Compound  Case  Theory  Remark  Total ionization cross section at an incident electron energy of 12 eV [Å²]  Total ionization cross section at an incident electron energy of 15 eV [Å²]  Total ionization cross section at an incident electron energy of 20 eV [Å²]  Total ionization cross section at an incident electron energy of 30 eV [Å²]  Total ionization cross section at an incident electron energy of 50 eV [Å²]  Total ionization cross section at an incident electron energy of 70 eV [Å²]
gaseous MoCl5(NCO)  name: pentachloro(isocyanato)molybdenum  binary-encounter-Bethe (BEB) theory on Hartree-Fock orbitals with an ωB97M-V threshold  not checked against measurements; Hartree-Fock's electronic state may differ from DFT's  0.266  2.14  7.03  14.3  20.6  22.2
gaseous CoHF2  name: difluorohydridocobalt  binary-encounter-Bethe (BEB) theory on Hartree-Fock orbitals with an ωB97M-V threshold  not checked against measurements; Hartree-Fock's electronic state may differ from DFT's  0.0107  0.0605  0.665  2.18  3.85  4.61